First-principles data

Task: estimate the optB88-vdW//r2SCAN+rVV10 result for the reaction [C4H6O2]H* + RuO4 → [C4H6O2]ORuO2(OH)* at a full inhibitor layer of butanoic acid (bound by nPrCOOH + OH* → C4H7O2* + H2O; 3.4 per nm²) on amorphous SiO2 with 4.1 OH per nm² (1.45 nm² cell) (remark: not checked against measurements; one patch of a glass that a learned potential made; the slab has a lower form).
Answer: apparent activation energy relative to the separated reactants 0.50 eV, ETS − EIS, with the adsorbed state as initial state (IS) 1.10 eV and ΔE, separated reactants → adsorbed products -1.25 eV